{"formula": "CuH2AsO4", "sg": "Pna21", "case": "-0.5% uniaxial strain along [010]", "xc": "PBE", "largest O–ligand distance in the first coordination shell [angstrom]": 1.715, "average transverse strain [%]": 0.142}
{"formula": "Ge1 Na2 O3", "sg": "Cmc21", "case": "+2.25% (001) biaxial strain", "xc": "PBEsol", "largest O–ligand distance in the first coordination shell [angstrom]": 1.836, "lattice strain perpendicular to the (001) planes [%]": -1.758}
{"formula": "La1 O6 Ta1 Ti1", "sg": "Pna21", "case": "-0.75% (001) biaxial strain", "xc": "PBE", "largest O–ligand distance in the first coordination shell [angstrom]": 2.153, "lattice strain perpendicular to the (001) planes [%]": 0.459}
{"formula": "Nb3 O8 W1", "sg": "Cmmm", "case": "+1.5% (100) biaxial strain", "xc": "r2SCAN", "largest O–ligand distance in the first coordination shell [angstrom]": 2.118, "lattice strain perpendicular to the (100) planes [%]": -0.531}